DFT (r2SCAN) predicts that AgZn₂BO₄ (I4̄2m) has a G of 49 GPa and a Young's modulus E of 133 GPa.
r2SCAN+rVV10 gives Na₃AsSe₃ (P2₁3) a G of 13 GPa and a Young's modulus E of 32 GPa.
DFT (r2SCAN) gives BaZn(SeO₃)₂ (P2₁/c) a G of 18 GPa and a Young's modulus E of 45 GPa.
DFT (r2SCAN) gives RbMg(CO₃)F (P6̄2m) a G of 31 GPa and a Young's modulus E of 82 GPa.